First-principles data

According to LAK on r2SCAN geometries, an In atom (neighbours O at 2.12, 2.18, 2.22, 2.36 and 2.41 Å; H at 2.16 Å; nearest metal Ga at 2.93 Å; 2.11 Å from the defect) at an O vacancy holding one H (charge 0; as H on metal; the missing O was bonded to 1 In, 1 Ga and 2 Zn; nearest metals Zn at 1.7 Å, In at 2.1 Å, Ga at 2.3 Å, Zn at 2.4 Å and In at 3.4 Å) in non-crystalline InGaZnO4 formed by cooling at 270 kelvin per picosecond (remark: a learned potential made the glass; it may ionize in a larger cell; this form is never the stable one in HSE06) has a net s spin on the atom (in its PAW sphere) of 0.061 electrons, a net p spin on the atom (in its PAW sphere) of 0.052 electrons and a net d spin on the atom (in its PAW sphere) of 0.005 electrons.
At the LAK on r2SCAN geometries level, an In atom (neighbours O at 2.10, 2.13, 2.15, 2.22 and 2.23 Å; nearest metal Ga at 2.99 Å; 4.42 Å from the defect) at an O vacancy (charge +1; the missing O was bonded to 3 In; nearest metals In at 1.8 Å, In at 2.1 Å, In at 2.3 Å, In at 3.1 Å and Ga at 3.3 Å) in a-InGaZnO (In:Ga:Zn = 2:1:1) (remark: a learned potential made the glass; it may ionize in a larger cell; this form is never the stable one in HSE06) shows a net s spin on the atom (in its PAW sphere) of 0.011 electrons, a net p spin on the atom (in its PAW sphere) of 0.007 electrons and a net d spin on the atom (in its PAW sphere) of 0.001 electrons.
At the r2SCAN meta-GGA level, an O atom (neighbours Ga at 1.85 Å (which has 4 O), Zn at 1.95 Å (4 O), Zn at 1.97 Å (4 O); 4.94 Å from the defect) at an O vacancy holding one H (charge 0; as H on metal; the missing O was bonded to 4 Zn; nearest metals Zn at 1.7 Å, Zn at 2.0 Å, Zn at 2.3 Å, Zn at 2.7 Å and Zn at 3.2 Å) in amorphous Ga-Zn mixed oxide with a molar Ga-to-Zn ratio of 1:2 (remark: a learned potential made the glass; it may ionize in a larger cell; this form is never the stable one in HSE06) shows a net s spin on the atom (in its PAW sphere) of 0.008 electrons and a net p spin on the atom (in its PAW sphere) of 0.047 electrons.
At the HSE06 on r2SCAN geometries level, a Zn atom (neighbours O at 1.96, 2.02, 2.07 and 2.29 Å; H at 1.72 Å; nearest metal Zn at 2.75 Å; 1.72 Å from the defect) at an O vacancy holding two H (charge +1; as two H on metals; the missing O was bonded to 4 Zn; nearest metals Zn at 1.8 Å, Zn at 1.9 Å, Zn at 2.3 Å, Zn at 2.4 Å and Zn at 3.1 Å) in amorphous In-Zn mixed oxide with a molar In-to-Zn ratio of 1:5 (remark: a learned potential made the glass; the structure isn't a minimum in HSE06; this form is never the stable one in HSE06) shows a net s spin on the atom (in its PAW sphere) of -0.013 electrons, a net p spin on the atom (in its PAW sphere) of -0.005 electrons and a net d spin on the atom (in its PAW sphere) of 0.072 electrons.
At the r2SCAN meta-GGA level, a Ga atom (neighbours O at 1.85, 1.87, 1.91 and 1.94 Å; nearest metal Ga at 2.66 Å; 2.3 Å from the defect) at an O vacancy holding one H (charge 0; as H on metal; the missing O was bonded to 2 Ga and 2 Zn; nearest metals Zn at 1.8 Å, Ga at 1.9 Å, Zn at 2.2 Å, Ga at 2.3 Å and Ga at 3.2 Å) in amorphous Ga-Zn oxide (Ga:Zn = 5:1) (remark: a learned potential made the glass; this form is never the stable one in HSE06) shows a net s spin on the atom (in its PAW sphere) of 0.023 electrons, a net p spin on the atom (in its PAW sphere) of 0.054 electrons and a net d spin on the atom (in its PAW sphere) of 0.024 electrons.
At the HSE06 on r2SCAN geometries level, a Zn atom (neighbours O at 1.93, 1.94, 1.95 and 2.05 Å; nearest metal Zn at 2.86 Å; 5.04 Å from the defect) at an O vacancy (charge +1; the missing O was bonded to 2 Ga and 1 Zn; nearest metals Ga at 1.8 Å, Zn at 2.1 Å, Ga at 2.6 Å, Zn at 3.2 Å and Ga at 3.5 Å) in amorphous Ga-Zn mixed oxide with a molar Ga-to-Zn ratio of 1:1 (remark: a learned potential made the glass; this form is never the stable one in HSE06) shows a net s spin on the atom (in its PAW sphere) of 0.003 electrons, a net p spin on the atom (in its PAW sphere) of 0.004 electrons and a net d spin on the atom (in its PAW sphere) of 0.002 electrons.
According to HSE06 on r2SCAN geometries, an O atom (neighbours Zn at 1.87 Å (which has 3 O), In at 2.11 Å (6 O), In at 2.17 Å (6 O); 3.08 Å from the defect) at an O vacancy (charge +1; the missing O was bonded to 1 In, 1 Ga and 1 Zn; nearest metals Zn at 1.7 Å, Ga at 1.9 Å, In at 2.7 Å, Zn at 3.3 Å and Zn at 3.3 Å) in a-InGaZnO (In:Ga:Zn = 5:1:6) (remark: a learned potential made the glass; it may ionize in a larger cell; this form is never the stable one in HSE06) has a net s spin on the atom (in its PAW sphere) of 0.005 electrons and a net p spin on the atom (in its PAW sphere) of 0.049 electrons.
According to HSE06 on r2SCAN geometries, an O atom (neighbours Ga at 1.86 Å (which has 3 O), In at 2.20 Å (6 O), In at 2.21 Å (6 O), In at 2.40 Å (6 O); 3.1 Å from the defect) at an O vacancy (charge +1; the missing O was bonded to 1 In and 2 Ga; nearest metals Ga at 1.7 Å, In at 1.9 Å, Ga at 2.6 Å, Ga at 3.3 Å and In at 3.4 Å) in amorphous In-Ga oxide (In:Ga = 1:1) (remark: a learned potential made the glass; this form is never the stable one in HSE06) has a net s spin on the atom (in its PAW sphere) of 0.003 electrons and a net p spin on the atom (in its PAW sphere) of 0.033 electrons.
According to LAK on r2SCAN geometries, an In atom (neighbours O at 2.06, 2.13, 2.16, 2.32 and 2.34 Å; nearest metal Zn at 2.98 Å; 2.13 Å from the defect) at an O vacancy (charge +1; the missing O was bonded to 2 In, 1 Ga and 1 Zn; nearest metals Ga at 1.9 Å, In at 2.1 Å, Zn at 2.5 Å, In at 2.7 Å and Ga at 3.0 Å) in a-InGaZnO (In:Ga:Zn = 1:1:2) (remark: a learned potential made the glass; this form is never the stable one in HSE06) has a net s spin on the atom (in its PAW sphere) of 0.025 electrons, a net p spin on the atom (in its PAW sphere) of 0.023 electrons and a net d spin on the atom (in its PAW sphere) of 0.007 electrons.
At the HSE06 on r2SCAN geometries level, a Ga atom (neighbours O at 1.82, 1.87, 1.88 and 1.90 Å; nearest metal Zn at 2.99 Å; 2.31 Å from the defect) at an O vacancy (charge +1; the missing O was bonded to 2 In and 2 Ga; nearest metals In at 2.1 Å, Ga at 2.3 Å, In at 2.3 Å, Ga at 2.4 Å and In at 3.0 Å) in a-InGaZnO (In:Ga:Zn = 3:2:1) (remark: a learned potential made the glass; it may ionize in a larger cell; this form is never the stable one in HSE06) shows a net s spin on the atom (in its PAW sphere) of 0.005 electrons, a net p spin on the atom (in its PAW sphere) of 0.003 electrons and a net d spin on the atom (in its PAW sphere) of 0.003 electrons.
At the LAK on r2SCAN geometries level, a Ga atom (neighbours O at 1.81, 1.83 and 1.87 Å; nearest metal Ga at 3.12 Å; 1.88 Å from the defect) with the most spin in its sphere at an O vacancy (charge +1; the missing O was bonded to 2 Ga and 1 Zn; nearest metals Ga at 1.9 Å, Zn at 1.9 Å, Ga at 1.9 Å, Ga at 3.1 Å and Ga at 3.3 Å) in a-InGaZnO (In:Ga:Zn = 1:2:1) (remark: a learned potential made the glass; the structure isn't a minimum in HSE06; this form is never the stable one in HSE06) shows a net s spin on the atom (in its PAW sphere) of 0.045 electrons, a net p spin on the atom (in its PAW sphere) of 0.066 electrons and a net d spin on the atom (in its PAW sphere) of 0.006 electrons.
According to r2SCAN meta-GGA, a Ga atom (neighbours O at 1.93, 1.98, 2.02 and 2.03 Å; nearest metal Ga at 2.72 Å; 1.66 Å from the defect) with the most spin in its sphere at an O vacancy (charge +1; the missing O was bonded to 3 Ga; nearest metals Ga at 1.7 Å, Ga at 1.7 Å, Ga at 2.5 Å, Ga at 3.1 Å and Ga at 3.1 Å) in amorphous form of Ga2O3 (remark: a learned potential made the glass; this form is never the stable one in HSE06) has a net s spin on the atom (in its PAW sphere) of 0.106 electrons, a net p spin on the atom (in its PAW sphere) of 0.078 electrons and a net d spin on the atom (in its PAW sphere) of 0.012 electrons.
At the LAK on r2SCAN geometries level, an O atom (neighbours Zn at 1.93 Å (which has 3 O), Zn at 2.02 Å (4 O), Zn at 2.05 Å (4 O), In at 2.09 Å (5 O); 2.41 Å from the defect) at interstitial H (charge 0; as H on metal; nearest metals Zn at 1.7 Å, Zn at 1.8 Å, Zn at 2.5 Å, Zn at 2.8 Å and Zn at 2.8 Å) in amorphous In-Zn oxide (In:Zn = 1:3) (remark: a learned potential made the glass; the structure isn't a minimum in HSE06; this form is never the stable one in HSE06) shows a net s spin on the atom (in its PAW sphere) of 0.002 electrons and a net p spin on the atom (in its PAW sphere) of 0.068 electrons.
At the r2SCAN meta-GGA level, an H atom (neighbours Zn at 1.68 Å (which has 3 O), Ga at 1.77 Å (3 O); nearest O at 2.54 and 2.74 Å) at an O vacancy holding one H (charge 0; as H on metal; the missing O was bonded to 1 Ga and 3 Zn; nearest metals Ga at 1.6 Å, Zn at 2.0 Å, Zn at 2.1 Å, Zn at 2.8 Å and Ga at 3.2 Å) in amorphous Ga-Zn mixed oxide with a molar Ga-to-Zn ratio of 1:5 (remark: a learned potential made the glass; this form is never the stable one in HSE06) shows a net s spin on the atom (in its PAW sphere) of 0.055 electrons.
According to HSE06 on r2SCAN geometries, an In atom (neighbours O at 2.12, 2.13, 2.16, 2.18, 2.23 and 2.39 Å; nearest metal In at 3.08 Å; 4.46 Å from the defect) at an O vacancy (charge +1; the missing O was bonded to 3 In and 1 Zn; nearest metals In at 1.9 Å, In at 2.1 Å, In at 2.7 Å, Zn at 2.7 Å and In at 3.6 Å) in amorphous In-Ga-Zn oxide (In:Ga:Zn = 5:1:3) (remark: a learned potential made the glass; it may ionize in a larger cell; this form is never the stable one in HSE06) has a net s spin on the atom (in its PAW sphere) of 0.002 electrons, a net p spin on the atom (in its PAW sphere) of 0.001 electrons and a net d spin on the atom (in its PAW sphere) of 0.001 electrons.
At the r2SCAN meta-GGA level, an O atom (neighbours Ga at 1.83 Å (which has 3 O), Ga at 1.88 Å (5 O), In at 2.13 Å (5 O); 3.09 Å from the defect) at an O vacancy (charge +1; the missing O was bonded to 2 Ga and 1 Zn; nearest metals Ga at 1.8 Å, Zn at 2.0 Å, In at 2.5 Å, Ga at 3.0 Å and Zn at 3.2 Å) in amorphous In-Ga-Zn oxide (In:Ga:Zn = 2:3:1) (remark: a learned potential made the glass; it may ionize in a larger cell; this form is never the stable one in HSE06) shows a net s spin on the atom (in its PAW sphere) of 0.007 electrons and a net p spin on the atom (in its PAW sphere) of 0.031 electrons.